Calculated properties

We ran PBE on stishovite (silicon dioxide) (remark: doubtful: it includes the strain energy of another functional's geometry) and found that its E − E(Cc) is 48.04 meV/atom.